At the DFT-r2SCAN level, the Cu$_3$POSe$_3$(010) surface in Cm shows a γ$_{surf}$ of 0.42 J/m^2.
According to DFT-HSE06, ordered In$_{0.5}$Ga$_{0.5}$As in Pna2$_1$ has a computed E$_g$ (direct) of 0.90 eV and a computed band gap including spin-orbit coupling of 0.78 eV. Experiment gives In0.5Ga0.5As (alloy, F-43m) a band gap of 0.81 eV and a band gap of 0.72 eV (polycrystal, 300 K, direct, n = 5e16 to 2.5e18 cm-3, photoconductivity).
At the DFT-r2SCAN level, Cu$_4$Ge in I4/m shows an E$_{form}$ of 0.02 eV/atom.
According to DFT-HSE06, InBiO$_2$F$_2$ in P2$_1$/c has an E$_{form}$ of -1.91 eV/atom.